{"compound": "monoclinic HfO2", "space_group": "P21/c", "system": "Pb on Hf's site, net spin 0 μB at charge 0 and 1 μB at charge -1", "method": "HSE06", "remark": "one charge is never the lowest (negative U); the host also self-traps holes; such energies were too low in their lab check", "Eem for hole capture at q = -1 (vertical, if radiative) [eV]": 2.21, "vertical photoionisation energy for hole release from charge state 0 [eV]": 4.55}